DFT results

Task: estimate the r²SCAN and HSE06 result for Cr3RhS6 in R-3.
Answer: vibrational frequency with the highest IR intensity 366 cm-1, infrared intensity IIR of the strongest IR-active phonon 831 km/mol, total infrared intensity 2769 km/mol and highest polar longitudinal optical phonon frequency 385 cm-1

Task: estimate the r2SCAN meta-GGA result for ZrCuSiAs-type LaZnAsO (at T = 600 K).
Answer: lattice thermal conductivity along the a axis within a single 100 nm grain 3.1 W/(m K), κL along b in a single 100 nm grain 3.1 W/(m K) and c-axis κph within one 100 nm crystallite 0.97 W/(m K)

Q: What does r²SCAN+SOC give for free holes in tetragonal HoSe2 in P4/nmm, tetragonal (remark: The undoped crystal's own electrons and holes change the coefficient by 10 μV/K or more up to 10²⁰ per cm³ at 300 K, up to 10²¹ at 600 K and up to 10²¹ at 900 K, and the second set's often at heavier doping and lower temperature too. Those values hang on the overlap, and on giving electrons and holes the same relaxation time. r2SCAN can close a real gap)?
A: The maximum power factor divided by relaxation time at 300 K is 0.076 ×10¹⁰ W/(m K² s), the maximum power factor divided by relaxation time at 600 K is 0.041 ×10¹⁰ W/(m K² s) and the maximum power factor divided by relaxation time at 900 K is 0.11 ×10¹⁰ W/(m K² s).

Q: What does r2SCAN meta-GGA give for orthorhombic Tb2SiO4Se in Pbcm, orthorhombic (at T = 600 K)?
A: The ω at 50% κph accumulation (100 nm grains) is 70 cm-1 and the ω at 90% κph accumulation (100 nm grains) is 372 cm-1.